Relaxed structures from a DFT study of interstitial C near the interface of nitrided SiO2 on the polar faces of 4H-SiC

They can include metastable forms and reference structures, such as a clean host or a free molecule. Learned potentials proposed many of the starting structures, and made any amorphous part.

A periodic cell (C167H6N26O124Si244, charge +1, net moment 1 μB), relaxed in HSE06:
567
Lattice="10.6704 11.089 0 -11.524 11.089 0 -0.4669 -0.38 26.8402" pbc="T T T"
C -3.537 11.776 0.562
C 7.56 11.777 0.559
C 3.288 7.281 0.724
C 0.203 7.933 0.681
C -9.488 13.147 0.724
C 1.592 13.137 0.736
C 2.855 18.377 0.714
C -0.228 19.027 0.699
C -0.968 2.933 0.816
C -4.77 6.51 0.782
C -1.403 14.022 0.821
C -5.19 17.598 0.773
C 1.213 5.053 0.884
N -2.727 8.776 0.909
N 8.372 8.78 0.913
N -5.694 9.558 0.897
N 5.402 9.558 0.897
N -0.556 10.961 0.923
N 10.544 10.964 0.919
N -6.517 12.46 0.949
N 4.576 12.459 0.948
C 0.783 16.141 0.886
N -1.853 5.817 1.024
N -8.648 10.242 0.964
N 2.446 10.242 0.969
N -4.431 14.691 0.998
N 6.667 14.691 0.992
N -7.33 15.368 1
N 3.764 15.367 0.999
N -2.278 16.906 1.032
Si -6.077 7.85 1.316
Si 5.026 7.847 1.316
Si -1.054 9.278 1.312
Si -3.997 9.998 1.281
Si 7.101 9.998 1.281
Si -1.798 12.215 1.332
Si 9.303 12.215 1.328
Si -1.48 20.371 1.319
Si 0.766 3.326 1.443
Si -3.055 7.069 1.427
Si 1.989 8.543 1.351
Si -6.96 10.752 1.389
Si 4.136 10.752 1.39
Si -9.946 11.408 1.377
Si 1.145 11.403 1.388
Si -4.842 12.985 1.372
Si 6.252 12.984 1.368
Si -7.761 13.673 1.389
Si 3.328 13.67 1.385
Si 0.33 14.415 1.446
Si 2.514 16.6 1.447
Si -3.479 18.159 1.425
Si 1.56 19.634 1.355
Si -2.325 4.13 1.452
Si 2.944 5.508 1.454
Si -0.165 6.242 1.482
Si -2.753 15.219 1.458
Si -5.683 15.86 1.463
Si 5.411 15.858 1.465
Si -0.591 17.332 1.49
C -6.109 7.769 3.223
C 4.991 7.769 3.222
C 1.987 8.491 3.244
C -0.974 9.231 3.222
C -3.97 10.023 3.204
C 7.127 10.025 3.204
C -1.843 12.217 3.231
C 9.255 12.218 3.228
C 1.561 19.583 3.248
C -1.4 20.324 3.227
C 0.745 3.329 3.307
C -2.268 4.084 3.315
C 2.88 5.559 3.315
C -0.123 6.284 3.33
C -3.123 7.051 3.296
C -6.957 10.729 3.271
C 4.139 10.729 3.271
C -9.947 11.465 3.264
C 1.148 11.462 3.271
C -4.814 12.939 3.26
C 6.282 12.94 3.257
C -7.812 13.676 3.279
C 3.282 13.675 3.276
C 0.315 14.418 3.31
C -2.696 15.173 3.321
C -5.67 15.913 3.324
C 5.426 15.912 3.324
C 2.452 16.65 3.312
C -0.55 17.373 3.337
C -3.548 18.142 3.297
Si 0.298 1.601 3.897
Si 2.452 3.824 3.928
Si -0.551 4.557 3.934
Si -3.543 5.324 3.937
Si 4.581 6.059 3.923
Si 1.587 6.782 3.922
Si -1.411 7.534 3.919
Si -4.402 8.294 3.878
Si 6.697 8.295 3.877
Si -7.392 9.003 3.883
Si 3.706 9.002 3.88
Si 0.718 9.733 3.888
Si -2.261 10.481 3.859
Si 8.836 10.483 3.859
Si -5.249 11.225 3.895
Si 5.847 11.226 3.893
Si -8.239 11.955 3.908
Si 2.856 11.955 3.908
Si -0.131 12.69 3.9
Si -3.119 13.437 3.906
Si 7.978 13.438 3.902
Si -6.098 14.174 3.914
Si 4.996 14.173 3.913
Si 2.023 14.915 3.927
Si -0.98 15.647 3.938
Si -3.969 16.415 3.939
Si 4.152 17.148 3.923
Si 1.16 17.873 3.924
Si -1.838 18.625 3.92
Si 0.292 20.826 3.887
C 0.299 1.606 5.787
C 2.447 3.832 5.808
C -0.549 4.568 5.811
C -3.542 5.323 5.814
C 4.579 6.061 5.806
C 1.585 6.789 5.808
C -1.412 7.535 5.803
C -4.405 8.281 5.783
C 6.693 8.282 5.781
C -7.389 9.002 5.787
C 3.708 9.002 5.783
C 0.724 9.733 5.783
C -2.263 10.477 5.764
C 8.835 10.479 5.763
C -5.25 11.224 5.794
C 5.847 11.226 5.79
C -8.235 11.96 5.798
C 2.86 11.961 5.798
C -0.129 12.695 5.789
C -3.114 13.437 5.796
C 7.984 13.439 5.792
C -6.092 14.18 5.8
C 5.004 14.181 5.798
C 2.018 14.923 5.807
C -0.977 15.657 5.814
C -3.968 16.413 5.816
C 4.151 17.151 5.806
C 1.159 17.879 5.811
C -1.838 18.626 5.803
C 0.298 20.825 5.783
Si 0.735 3.334 6.414
Si -2.265 4.083 6.412
Si 2.875 5.561 6.421
Si -0.13 6.303 6.416
Si -3.121 7.049 6.426
Si -6.105 7.783 6.427
Si 4.993 7.783 6.423
Si 2.005 8.511 6.428
Si -0.982 9.256 6.418
Si -3.97 9.996 6.414
Si 7.128 9.998 6.411
Si -6.957 10.727 6.421
Si 4.139 10.728 6.416
Si -9.944 11.458 6.404
Si 1.152 11.457 6.403
Si -1.836 12.196 6.4
Si 9.262 12.197 6.398
Si -4.818 12.946 6.424
Si 6.279 12.948 6.42
Si -7.797 13.687 6.418
Si 3.299 13.689 6.416
Si 0.307 14.423 6.414
Si -2.692 15.172 6.414
Si -5.673 15.911 6.428
Si 5.423 15.912 6.428
Si 2.447 16.652 6.423
Si -0.557 17.393 6.417
Si -3.546 18.139 6.425
Si 1.578 19.602 6.431
Si -1.408 20.347 6.417
C -1.407 1.105 8.275
C 0.737 3.339 8.294
C -2.269 4.092 8.283
C -5.249 4.825 8.316
C 2.879 5.563 8.298
C -0.133 6.311 8.291
C -3.117 7.047 8.319
C -6.105 7.779 8.319
C 4.993 7.779 8.313
C -9.093 8.514 8.328
C 2.005 8.512 8.324
C -0.979 9.26 8.312
C -3.97 9.994 8.308
C 7.127 9.997 8.303
C -6.958 10.728 8.317
C 4.14 10.729 8.311
C -9.94 11.455 8.283
C 1.156 11.454 8.282
C -1.835 12.192 8.278
C -4.818 12.951 8.312
C 6.28 12.954 8.307
C -7.79 13.693 8.295
C 3.306 13.696 8.293
C 0.308 14.428 8.294
C -2.697 15.179 8.284
C -5.676 15.911 8.315
C 2.451 16.654 8.301
C -0.561 17.401 8.292
C -3.542 18.136 8.316
C -1.405 20.351 8.31
Si -1.003 2.839 8.863
Si -3.966 3.596 8.934
Si 1.165 5.099 8.89
Si -1.829 5.809 8.934
Si -2.685 8.773 8.945
Si 8.412 8.775 8.94
Si 5.422 9.497 8.943
Si -11.64 10.985 8.935
Si -0.544 10.983 8.937
Si -3.537 11.718 8.937
Si 7.56 11.72 8.931
Si -6.526 12.456 8.942
Si 4.571 12.459 8.932
Si -9.488 13.168 8.886
Si 1.607 13.17 8.884
Si -1.432 13.927 8.866
Si -4.392 14.682 8.938
Si -7.379 15.417 8.949
Si 0.735 16.188 8.89
Si -2.255 16.895 8.935
Si -5.25 17.636 8.943
Si -4.824 6.549 8.951
Si -7.81 7.283 8.961
Si 3.289 7.28 8.955
Si 0.292 8.023 8.953
Si -5.677 9.497 8.95
Si -8.667 10.237 8.958
Si 2.43 10.238 8.95
Si 3.718 15.42 8.951
Si -0.136 19.113 8.956
C -1.009 2.84 10.71
C -9.476 13.159 10.746
C 1.618 13.161 10.742
C -1.439 13.925 10.713
C 0.736 16.203 10.749
C -3.957 3.604 10.828
C 1.168 5.114 10.752
C -1.822 5.809 10.837
C -2.682 8.781 10.842
C 8.414 8.785 10.833
C 5.416 9.489 10.841
C -11.631 10.997 10.839
C -0.536 10.991 10.843
C -3.534 11.724 10.833
C 7.563 11.728 10.827
C -6.53 12.458 10.836
C 4.567 12.464 10.823
C -4.384 14.688 10.831
C -2.25 16.893 10.837
C -5.245 17.636 10.836
C -4.819 6.552 10.851
C -7.819 7.278 10.867
C 3.283 7.274 10.86
C 0.281 8.022 10.863
C -5.683 9.489 10.851
C -8.673 10.234 10.87
C 2.426 10.235 10.859
C -7.375 15.421 10.857
C 3.723 15.427 10.861
C -0.149 19.112 10.865
Si 0.735 3.339 11.136
Si 0.304 14.429 11.137
Si -1.386 1.149 11.428
Si -2.228 4.071 11.425
Si -3.103 7.052 11.449
Si 4.144 10.737 11.444
Si -1.815 12.235 11.435
Si -4.822 12.964 11.438
Si 6.273 12.968 11.429
Si -2.656 15.155 11.436
Si -3.532 18.141 11.433
Si -5.226 4.829 11.483
Si 2.849 5.545 11.487
Si -0.117 6.283 11.49
Si -6.113 7.76 11.496
Si 4.991 7.754 11.482
Si -9.115 8.503 11.491
Si 1.989 8.503 11.475
Si -0.98 9.28 11.481
Si -3.977 10.003 11.456
Si 7.12 10.006 11.451
Si -6.957 10.731 11.465
Si -9.933 11.49 11.502
Si 1.163 11.49 11.492
Si -7.819 13.692 11.459
Si 3.277 13.696 11.451
Si -5.655 15.914 11.474
Si 2.412 16.638 11.486
Si -0.547 17.372 11.493
Si -1.409 20.377 11.475
C 0.741 3.335 12.86
C 0.305 14.426 12.861
C -1.369 1.182 13.325
C -2.184 4.06 13.334
C -3.091 7.065 13.325
C -3.985 10.013 13.343
C 7.107 10.021 13.34
C 4.143 10.731 13.329
C -1.795 12.263 13.334
C -4.836 12.976 13.308
C 6.256 12.984 13.297
C -3.524 18.155 13.297
C -5.181 4.842 13.408
C 2.832 5.509 13.429
C -6.133 7.733 13.42
C 4.975 7.726 13.401
C -9.136 8.499 13.379
C 1.976 8.5 13.362
C -0.985 9.309 13.401
C -6.958 10.72 13.357
C -7.835 13.707 13.368
C 3.258 13.71 13.356
C -2.617 15.141 13.354
C -5.613 15.925 13.389
C 2.387 16.603 13.418
C -1.421 20.414 13.385
C -0.118 6.261 13.455
C -9.932 11.516 13.492
C 1.163 11.515 13.475
C -0.555 17.352 13.452
Si 0.359 1.848 13.884
Si -2.689 2.374 13.892
Si 2.214 3.742 13.878
Si -0.367 4.386 13.881
Si -3.406 5.334 13.938
Si -7.421 8.996 13.938
Si 3.702 9.002 13.887
Si -2.292 10.559 13.944
Si 8.797 10.572 13.943
Si -5.264 11.255 13.945
Si 5.827 11.265 13.94
Si -0.068 12.938 13.883
Si -3.114 13.45 13.925
Si 1.782 14.834 13.872
Si -0.799 15.479 13.893
Si -3.853 16.426 13.916
Si -6.558 5.973 14.031
Si -1.411 7.581 13.986
Si -4.4 8.271 13.973
Si 6.702 8.272 13.962
Si 0.721 9.759 14.049
Si -8.187 11.985 14.008
Si 2.904 11.985 13.981
Si -6.1 14.219 13.975
Si 4.989 14.221 13.972
Si -1.85 18.684 13.957
Si 4.563 5.967 14.05
Si 1.586 6.752 14.066
Si -10.393 9.759 14.067
Si 1.139 17.841 14.094
C 0.732 3.306 15.174
C 0.311 14.393 15.174
H 6.707 8.265 15.442
O -2.717 2.241 15.529
O -3.007 5.427 15.545
H -4.38 8.266 15.456
O 3.536 9.001 15.511
O -3.547 16.548 15.527
O -7.631 8.972 15.561
O -2.536 10.733 15.581
O 8.537 10.784 15.578
O -7.871 12.066 15.633
O 3.194 12.052 15.608
O -3.126 13.277 15.565
O 4.574 5.68 15.696
N -1.532 7.742 15.728
N -5.209 11.502 15.691
N 5.865 11.532 15.69
N -6.143 14.19 15.731
N 4.907 14.194 15.733
O 4.055 16.773 15.664
N -2.032 18.883 15.672
N 0.759 9.458 15.803
N 0.271 20.549 15.815
N 1.693 6.861 15.851
N 1.208 17.932 15.882
Si 2.183 8.515 16.235
Si -3.587 11.841 16.192
Si 7.488 11.905 16.169
H 0.713 3.276 16.261
Si -8.995 8.499 16.301
Si -6.45 12.56 16.284
Si 4.596 12.563 16.281
H 0.296 14.367 16.262
Si -2.518 17.413 16.422
Si -2.003 6.268 16.484
Si -0.561 8.786 16.709
Si -6.485 15.572 16.712
Si 4.532 15.59 16.674
O -1.139 16.553 16.689
Si -1.076 19.889 16.704
O -0.596 5.457 16.816
Si 0.744 6.327 17.186
Si 0.186 17.386 17.187
O -4.982 5.209 17.562
O 7.505 12.118 17.742
O -5.333 16.183 17.682
O -0.415 18.805 17.732
O 0.114 7.722 17.78
O -8.583 8.601 17.838
O 2.643 8.56 17.761
O -1.266 9.706 17.828
O -3.563 11.934 17.777
O -7.568 15.03 17.837
O 3.488 15.075 17.834
O -3.268 17.829 17.762
O -1.811 20.794 17.85
O -2.779 6.585 17.858
O -6.557 12.629 17.904
O 4.384 12.624 17.895
Si -4.266 6.331 18.432
Si -4.596 17.341 18.517
O 1.457 5.821 18.601
O -5.01 7.751 18.562
O 0.737 16.78 18.612
O 5.961 7.539 18.703
O -10.908 11.566 18.657
Si 3.503 13.722 18.731
Si -7.427 13.705 18.774
O -0.218 11.821 18.862
O 1.977 13.235 18.935
O -8.878 13.083 19.072
Si 2.729 9.154 19.23
O 6.581 10.131 19.16
Si -1.067 10.484 19.222
Si 7.389 11.515 19.216
Si -1.368 21.617 19.166
O -5.08 10.362 19.32
O 2.105 10.622 19.261
Si -3.87 11.453 19.276
Si -8.561 8.846 19.416
Si 1.241 11.961 19.55
Si 5.766 8.83 19.645
Si -9.637 11.798 19.627
Si -5.491 8.827 19.683
O 4.23 9.259 19.725
O -8.781 10.427 19.681
O 8.886 11.309 19.741
O -2.529 10.733 19.79
O -4.04 5.695 19.919
O -7.057 8.593 19.934
O -4.035 16.8 19.921
O -1.377 5.834 20.016
Si 1.222 6.651 19.986
Si 0.275 17.473 20.044
O -1.361 17.307 20.15
O 1.045 18.922 20.112
C -0.666 6.797 20.199
O 1.977 8.041 20.158
O 6.8 12.657 20.188
O -4.018 12.794 20.157
O 4.104 13.875 20.217
O -6.761 13.96 20.216
O -0.281 9.82 20.52
O -0.782 20.915 20.541
O -2.427 3.723 20.849
Si -2.823 5.264 20.827
Si -2.677 16.566 20.77
O -2.507 14.945 20.895
O -4.756 8.436 21.064
O 6.207 8.397 21.127
O -10.183 12.012 21.151
O 0.997 11.997 21.163
O 1.295 5.818 21.366
Si 7.298 13.599 21.396
Si -3.518 13.764 21.366
O 0.77 16.746 21.413
Si -6.313 13.72 21.748
Si 4.547 13.664 21.748
Si -10.898 10.702 21.817
Si 0.265 10.686 21.814
O -4.878 14.445 21.94
O 5.989 14.397 21.935
O 7.679 10.306 22.088
O -6.052 12.166 22.14
O -2.716 6.028 22.201
O -3.459 10.391 22.205
O 4.882 12.135 22.171
O -2.972 17.177 22.227
Si -4.478 9.182 22.459
Si 6.618 9.156 22.476
O 8.091 12.813 22.545
O -2.798 12.884 22.519
O -7.465 14.222 22.749
O 3.423 14.204 22.742
O -0.577 0.051 22.78
O 1.33 9.94 22.779
O -9.828 9.957 22.777
O -0.961 11.069 22.762
Si 1.328 5.797 23.002
Si 8.529 11.319 23.008
Si -2.503 11.38 23.036
Si 0.825 16.878 23.019
O -5.808 9.781 23.136
O 5.355 9.817 23.221
O 1.867 4.353 23.421
O -3.818 8.115 23.437
O 7.314 8.112 23.441
Si -3.449 6.571 23.54
O 2.351 6.923 23.496
Si -6.219 11.298 23.494
Si -3.808 17.654 23.5
O 1.88 18.008 23.471
Si 4.85 11.304 23.561
O 1.329 15.468 23.596
O -4.751 5.649 23.73
O -0.095 6.078 23.706
O -5.15 16.769 23.687
O -0.566 17.23 23.747
O -7.774 11.31 23.848
Si 3.204 3.663 24.001
O 3.319 11.268 23.986
Si -9.048 10.379 24.139
Si 2.678 14.744 24.06
Si 2.027 10.349 24.194
O 8.155 11.003 24.562
O -2.839 11.083 24.605
O -6.542 7.298 24.684
O 4.589 7.334 24.712
O -5.338 11.865 24.747
O 4.158 4.712 24.77
Si 5.28 5.868 24.848
O -2.443 6.518 24.767
Si -8.133 7.533 24.802
Si 2.995 7.524 24.84
O 5.734 11.949 24.768
O 3.714 15.744 24.792
O -2.914 17.597 24.823
Si -5.87 5.836 24.872
O -8.532 9.072 24.908
O 2.514 9.036 24.97
O -8.883 13.649 25.038
Si -0.962 6.026 25.091
O -9.987 11.242 25.118
O 1.044 11.209 25.128
O 2.177 13.604 25.081
Si -1.422 17.13 25.119
O -0.034 2.167 25.225
O -0.506 13.232 25.233
O -2.786 2.301 25.344
O -3.265 13.432 25.367
O -1.129 4.453 25.462
Si -3.901 11.917 25.525
Si 7.186 11.908 25.52
O -1.553 15.546 25.479
Si 1.444 1.664 25.687
Si 0.965 12.722 25.706
Si -1.352 2.89 25.84
Si -1.808 13.991 25.845
O -0.299 7.121 26.12
O 2.098 17.823 26.148
O -0.743 18.221 26.146
O -5.029 5.862 26.238
O 2.549 6.695 26.16
O -5.434 16.945 26.233
H 0.792 4.678 26.635
H 0.353 15.767 26.637
